DFT results

* GaN (P6₃mc), (101̄0) cleavage through a layer of interstitial H, wurtzite phase, H areal density 6.04 per nm² (1 per in-plane primitive cell), no net charge, separated between atomic layers spaced 1.84 Å, Ga and N both outermost on each face, H incorporated before fracture: r2SCAN H Bader charge 0.26 e, closest H-N contact 1.059 angstrom, local magnetic moment on H 0.02 μ_B, elongation along the sheet normal 0.51 angstrom
* solid C18H54AsN3Si6 (SMILES C[Si](C)(C)N([As](N([Si](C)(C)C)[Si](C)(C)C)N([Si](C)(C)C)[Si](C)(C)C)[Si](C)(C)C), molecular crystal, space group P21/c, 4 formula units per primitive cell, an ordered model of a disordered crystal: rev-vdW-DF2 mass density 1.179 g/cm^3, lattice parameter (unique axis) 20.749 angstrom
* gas-phase ion-pair formation e⁻ + AsH(NEtMe)2 → AsH(NEtMe)⁻ + NEtMe⁺ (rearranged) + e⁻: PBE0-D3(BJ)//ωB97X-D3(BJ) (remark: not checked against measurements) 0 K thermochemical threshold energy 6.57 eV
* monoclinic Ga₂O₃, K_Ga, octahedrally coordinated Ga site, q = -2, defect density 1e20 cm⁻³, without phonon-carrier scattering: HSE06 (partly with r2SCAN force constants) + T-matrix and Boltzmann transport (remark: the same calculation in r2SCAN missed its lab check on dopants that give free carriers; the longest shear waves are probably too slow) mean rate of pure mass-difference scattering of phonons by defects at 1 THz 0.015 ns⁻¹
* B1-phase AlN with Zn occupying 12.5% and Sn occupying 12.5% of cation sites, relaxed lattice parameters and positions (zero stress), one Al₃₆Zn₆Sn₆N₄₈ SQS, no configurational averaging: r2SCAN+rVV10 average Bader charge of Al 2.53 e, average Bader charge of Sn 2.27 e, average Bader charge of Zn 1.20 e, average Bader charge of N -2.33 e
* single C atom inserted into amorphous WN, one cell, highest-energy saddle of the lowest-barrier percolating path, nearby atoms: N 1.37 Å, W 2.01 Å, W 2.02 Å, W 2.32 Å, ZPE omitted: PBEsol on rescaled r2SCAN geometries (remark: not checked against measurements; a most stable site has a host atom moved to another place, and a lower one may have been missed; a lower path may have been missed; for H in metallic glasses such barriers are mostly above the measured ones; a learned potential made the glass) Ea for diffusion 3.27 eV
* SiO₂(101) (α-cristobalite, 4.9 single silanols/nm²), reaction O-Ti(C5Me5)(OMe)2* + H2O → O-Ti(C5Me5)(OH)(OMe)* + MeOH (co-reactant's ligand exchange; following O-H* + Ti(C5Me5)(OMe)3 → O-Ti(C5Me5)(OMe)2* + MeOH; the grafted Ti is bonded to one O of the surface), A_cell = 1.63 nm²: RPBE//r2SCAN+rVV10 (remark: not checked against measurements) energy of adsorption of the unreacted species (exothermic taken as negative) -0.29 eV, reaction energy from separated reactants to separated products 0.02 eV, overall reaction energy at the most favourable site found (isolated reactants → isolated products) -0.14 eV, reaction energy ΔE from non-interacting reactants to adsorbed products, desorption not included 0.69 eV, volatile by-product desorption energy -0.67 eV
* gas-phase ligand exchange Rh(C2H4)2(acac) + AlCl3 → Rh(C2H4)2Cl + Al(acac)Cl2, acac: acetylacetonate: transition-state theory with Eckart tunneling on PBE0-D3(BJ)//ωB97X-D3(BJ) (remark: not checked against measurements; overstated, as the saddle lies below the reactants; another path may be far faster) log10 of the bimolecular rate constant in cm³/(molecule·s) at 100 °C (high-pressure limit) -11.5, log10 of the bimolecular rate constant in cm³/(molecule·s) at 200 °C (high-pressure limit) -12.3, log10 of the bimolecular rate constant in cm³/(molecule·s) at 300 °C (high-pressure limit) -12.8, log10 of the bimolecular rate constant in cm³/(molecule·s) at 400 °C (high-pressure limit) -13.1
* zircon-type ZrSiO₄, Li hopping between interstitial positions, path: the lowest for long-range travel along one line, charge +1: r2SCAN (remark: not checked against measurements) migration barrier at a hydrostatic volumetric strain of -1.5% 0.059 eV, migration barrier at a hydrostatic volumetric strain of +1.5% 0.077 eV, migration barrier Em (ε_biaxial = -2%, (001) plane) 0.055 eV, migration barrier Em (ε_biaxial = +2%, (001) plane) 0.071 eV, lowest migration barrier over all orientations with uniaxial stress along [100] giving -1% strain 0.049 eV, lowest migration barrier over all orientations with uniaxial stress along [100] giving +1% strain 0.054 eV
* a single V adatom on monolayer MoTe2: PBEsol (remark: the same calculation in r2SCAN+rVV10 missed its lab check on barriers; a closer site of lower spin may have been missed) lowest hopping diffusion barrier 0.615 eV
* 4H-SiC (P6₃mc), Al_Si–V_Si pair, h and k Si sites, moment 1 μB for q = 0 and 2 μB for q = -1, metastable structure for q = 0: r2SCAN (remark: the same atoms are lower as another defect; may be a broken-symmetry spin state; the spin is unsure; the pair isn't bound at some charges; such energies were too low in their lab check) photon energy of vertical emission on electron capture at charge 0, if radiative 2.10 eV, E_abs for electron photoemission to the conduction band from q = -1 (vertical) 2.44 eV, vertical emission energy for radiative capture of a hole by the defect in charge state -1 0.17 eV, E_abs for hole photoemission to the valence band from q = 0 (vertical) 0.51 eV
* amorphous In-Ga-Zn oxide (In:Ga:Zn = 2:3:1), In atom (neighbours O at 2.11, 2.22, 2.27 and 2.42 Å; nearest metal Zn at 3.22 Å; 2.07 Å from the defect) with the most spin in its sphere at an O vacancy holding one H (charge 0; as H on metal; the missing O was bonded to 1 In, 1 Ga and 1 Zn; nearest metals Ga at 1.9 Å, Zn at 2.0 Å, In at 2.1 Å, In at 3.2 Å and In at 3.2 Å): LAK on r2SCAN geometries (remark: a learned potential made the glass; it may ionize in a larger cell; this form is never the stable one in HSE06) integrated s spin density within the atom's PAW sphere 0.255 electrons, p component of the local spin magnetization in the PAW sphere 0.077 electrons, d-orbital spin population in the atom's PAW sphere -0.007 electrons